First-principles data

## monoclinic HfO2 [P21/c]
G0W0@r2SCAN, before the exciton results
computed G₀W₀ quasiparticle gap (excitonic effects neglected): 6.21 eV